DFT results

[r2SCAN+rVV10] Al_4 on ML 1T-HfS2, energetically best arrangement flat on the substrate (remark: the flat form isn't level): smallest Al-Al separation within the cluster = 2.60 Å, minimum distance to surface S atoms = 2.35 Å, qB(cluster) = 3.68 e, net spin magnetisation of the cluster by Hirshfeld partitioning = 0.0 μ_B, cluster adhesion energy referenced to the unrelaxed gas-phase cluster in its supported shape (positive means bound) = 4.49 eV
[r2SCAN+rVV10] Al_6/ML-MoSe2 (ML = monolayer), most favorable stacked or standing-up configuration: smallest Al-Al separation within the cluster = 2.55 Å, minimum distance to surface Se atoms = 2.76 Å, qB(cluster) = 1.17 e, net spin magnetisation of the cluster by Hirshfeld partitioning = 0.0 μ_B, cluster adhesion energy referenced to the unrelaxed gas-phase cluster in its supported shape (positive means bound) = 1.84 eV